Computed values

Calculations on CrRh₅ in #65 with DFT-PBEsol yield a lattice constant a of 3.759 Å, a lattice constant b of 11.25 Å, a lattice constant c of 3.772 Å, a density of 11.79 g/cm³ and a mean distance to the nearest neighbour of 2.620 Å.
Calculations on Zr₃MoC₄ in #139 with DFT-r2SCAN yield a lattice constant a of 4.611 Å, a lattice constant c of 9.226 Å, a density of 7.072 g/cm³ and a mean distance to the nearest neighbour of 2.299 Å.